At the hybrid DFT (HSE06) level, an yttrium interstitial in diamond cubic Si (most stable geometry for each charge state) (remark: the spin is unsure; a charge isn't stable at this strain) shows a change in formation energy at +2% biaxial strain in the (001) plane in the most favourable orientation (charge 0) of -299 meV.